Computed values

[PBE] YVSi2 (Pmc21), (010) surface, 10.7 Å film: surface energy per unit area = 1.37 J m-2
[PBEsol] HfPbO3 (Pnma), (001) surface, slab thickness = 8.7 Å: surface energy per unit area = 1.22 J m-2
[WC] Ru2PAs (Pmn21), (010) surface, slab thickness = 11.2 Å (remark: doubtful: it includes the strain energy of another functional's geometry): surface energy per unit area = 2.07 J m-2
[PBE] AuRbO2 (Cmcm), (100) surface, slab thickness = 11.8 Å (remark: doubtful: it includes the strain energy of another functional's geometry): surface energy per unit area = 0.21 J m-2
[LDA] B1 LiH, (110) surface, slab thickness = 14.1 Å (remark: doubtful: it includes the strain energy of another functional's geometry): surface energy per unit area = 0.88 J m-2
[PBEsol] SnS2 (I-42d), (110) surface, slab thickness = 9.7 Å: surface energy per unit area = 0.60 J m-2
[PBEsol] B2 CoHf, (110) surface, slab thickness = 13.2 Å (remark: not the ground state): surface energy per unit area = 1.88 J m-2
[LDA] B20 NiSi, (001) surface, slab thickness = 6.7 Å (remark: doubtful: it includes the strain energy of another functional's geometry): surface energy per unit area = 1.41 J m-2
[MACE-MPA-0 (machine-learned potential)] MgO (Fm-3m), (001) surface, 10.5 Å film: surface energy per unit area = 0.71 J m-2 [observed: surface energy 1.15 J/m² ((001) face, extrapolated to 0 K)]
[EAM (force field)] CuAu (P-6m2), (11-20) surface, slab thickness = 8.6 Å: surface energy per unit area = 1.64 J m-2
[PBEsol] Cu5Pt (Cmmm), (010) surface, slab thickness = 21.5 Å: surface energy per unit area = 1.91 J m-2
[PET-OMAD-S (machine-learned potential)] CuSn4AuBi4 (C2), (100) surface, 13.2 Å film: surface energy per unit area = 0.45 J m-2
[PBE+D3(BJ)] wurtzite ZnTe, (10-10) surface, slab thickness = 11.1 Å (remark: doubtful: it includes the strain energy of another functional's geometry): surface energy per unit area = 0.46 J m-2 [observed: ZnTe (F-43m): surface energy 0.56 J/m² ((110) face, fracture energy, fracture experiments)]
[r2SCAN] In5NP3As (Imm2), (010) surface, slab thickness = 8.2 Å: surface energy per unit area = 0.68 J m-2
[PBE] TiZrS4 (P21/m), (010) surface, slab thickness = 3.7 Å: surface energy per unit area = 0.19 J m-2
[PBE+D3(BJ)] α-cristobalite SiO2, (001) surface, slab thickness = 7.0 Å (remark: doubtful: it includes the strain energy of another functional's geometry): surface energy per unit area = 2.06 J m-2 [observed: SiO2 (amorphous): mean surface energy 0.27 J/m² (surface enthalpy)]
[PET-OMat-S+D3(BJ) (machine-learned potential)] K2PdCl6 (Fm-3m), (111) surface, 17.2 Å film: surface energy per unit area = 0.18 J m-2
[RPBE] rutile-type RuO2, (001) surface, slab thickness = 4.6 Å (remark: doubtful: it includes the strain energy of another functional's geometry): surface energy per unit area = 1.69 J m-2
[PBE+D3] SnO2 (P3221), (0001) surface, slab thickness = 6.3 Å: surface energy per unit area = 1.12 J m-2
[r2SCAN+D4] Ca2N (R-3m), (11-20) surface, slab thickness = 5.4 Å (remark: doubtful: it includes the strain energy of another functional's geometry): surface energy per unit area = 1.01 J m-2
[PBE] Al2InMgSi2 (Pmn21), (100) surface, slab thickness = 7.9 Å (remark: doubtful: it includes the strain energy of another functional's geometry): surface energy per unit area = 0.64 J m-2
[MACE-MPA-0 (machine-learned potential)] CsTlP2S6 (Imm2), (100) surface, 10.6 Å film: surface energy per unit area = 0.08 J m-2
[PET-OMat-S (machine-learned potential)] D022-Ga3Ti, (100) surface, slab thickness = 3.8 Å: surface energy per unit area = 1.28 J m-2
[PET-OMat-S (machine-learned potential)] PtHfSi (Pnma), (010) surface, slab thickness = 5.8 Å: surface energy per unit area = 2.11 J m-2